Computed values

PBEsol ΔSCF on r²SCAN+rVV10 geometries gives a surface O atom (bonded to Si, and to Zr of the adsorbate; 0.5 Å below the adsorbate-free surface's top heavy atom; one of 3 alike) beside the adsorbed product of the step O-H* + (O)2ZrCl2* → (O)3ZrCl* + HCl (earlier: ZrCl4 binds at O-H and loses Cl as HCl, then the grafted group loses Cl as HCl to another O-H) on a-SiO2 (4.1 OH/nm²) (coverage 0.69 × 10¹⁴ cm⁻²) (remark: its lab check passed, but had no case like this; one small patch, and a learned potential made the glass; the surface is metastable, as it has a lower form; the product may have lower forms) an O 1s BE (vs. E_vac of the adsorbate-free surface, one-point calibration to experiment) of 537.32 eV and a ΔEB(O 1s) relative to the substrate line of -0.84 eV.